DFT results

When a free-standing (100) film of 6 cation layers cut from θ (C2/m) Al2O3 (indexed on a 11.8 × 2.9 × 5.6 Å cell, 2×1 cell, with 1 × (3 O replaced by 2 N) on each face per 33 Å² cell) is calculated with one-shot HSE06 on r2SCAN+rVV10 orbitals and geometries (remark: not checked against measurements), the surface energy σ (mean of both faces, relative to the crystal and free NH3 and H2O at 0 K) is 4.11 J m-2, the energy relative to bulk α-corundum (R-3c) and free NH3 and H2O at 0 K is 741.8 meV per cation, the energy above α (corundum, R-3c) of the parent bulk crystal is 45.1 meV per cation, the formation energy from the clean slab per 2 N substituted for 3 O (NH3 consumed, H2O released, negative if exothermic) is 6.986 eV and the change in ionization potential relative to the bare film (from the bulk VBM, averaged over both surfaces) is 1.71 eV.
We ran rev-vdW-DF2 on EtOH/Ag(111) (clean surface) (non-dissociative adsorption, θ = 0.87 nm⁻²) (remark: the same calculation in r2SCAN+rVV10 missed its lab check) and found that its adsorption energy E_ads (negative = exothermic) is -0.41 eV.
When iron substituting for gallium paired with arsenic substituting for nitrogen in hexagonal GaN (charge -1, spin 2, about C1 symmetry, nucleus: Ga with 4 N at 1.90 to 1.96 Å, 3.23 Å from the atom with the most spin) is calculated with HSE06 (remark: the isotropic part lacks core polarization), the A_iso(⁶⁹Ga) is 11.9 MHz and the ⁶⁹Ga anisotropic hyperfine parameter b (A∥ = a + 2b) is 0.80 MHz.
We ran HSE06 on r2SCAN geometries on an O atom (bonded to 1 Ga and 3 Zn at 1.87 to 2.02 Å) in amorphous oxide with a metal composition of In:Ga:Zn = 1:1:2 (sample 8, generated by quenching, no defect introduced) (remark: such values missed their lab check; a learned potential made the glass) and found that its C_Q (e²qQ/h) of ¹⁷O is -1.82 MHz.
We ran r2SCAN+rVV10 on the reaction Si-O + HCl → Si-Cl + H-O of one molecule with one Si-O bond in SiO2 (amorphous, ordinary density, from bond switching) (single typical site: bond length 1.61 Å, Si under attack with 4 O neighbors, departing O with 2 Si neighbors and a bond angle of 146°) (remark: this method missed its lab check on reaction energies; the glass is a bond-switching model; the attacked bond doesn't fully break) and found that its free energy change of the reaction at 25 °C with every gaseous species at 1 bar is 1.75 eV, its free energy change of the reaction at 400 °C with every gaseous species at 1 bar is 2.34 eV and its free energy change of the reaction at 900 °C with every gaseous species at 1 bar is 3.08 eV.
We ran PBEsol with spin–orbit coupling + Landauer transport on Ti at the Σ9 (114)[1-10] symmetric tilt grain boundary in fcc Ir (substituted for Ir, areal solute concentration 3.19 atoms/nm²) (remark: the same calculation in r2SCAN missed its lab check on pure metals' clean boundaries; a lower structure may exist; may not be converged) and found that its solute contribution to the specific grain boundary resistance is 0.194 fΩ m², its Sharvin-corrected specific resistance is 0.778 fΩ m², its average reflection probability R is 60.3 % and its areal Landauer conductance is 0.7744 ×10¹⁵ S/m².
When substitutional Sb at the Mo site 1.2 Å below the Si-terminated (10-11) surface of hexagonal MoSi2 (off-site relaxation of Sb) is calculated with r2SCAN+rVV10 on rescaled rev-vdW-DF2 geometries (remark: the same calculation in rev-vdW-DF2 missed its lab check on pure metals; metastable, as the impurity lies lower away from the site), the ΔE_sub (Sb from SbH3(g) − 3/2 H2(g), Mo to Mo(s)) is 0.33 eV and the segregation energy relative to the equivalent site 4.6 Å below the surface (negative if this site is favored) is -4.65 eV.
When one NO molecule in amorphous-phase TiSi2O6 (at rest in the deepest energy well of a single cell, centered 2.49 Å from the closest atom of the undisturbed matrix, with a closest contact of 2.73 Å between N and Ti) is calculated with r2SCAN+rVV10 (remark: a learned potential made the glass; bonds of the glass change; the search can miss sites where the gas takes an electron or reacts; counted from a lower form of the glass), the net AIM charge on the molecule is 0.01 e, the fraction of the gas-phase spin moment remaining localized on the molecule is 0.94, the bond distance within the molecule is 1.161 Å, the largest shift in position of a host atom is 0.56 Å and the ΔE_strain of the amorphous host is 0.08 eV.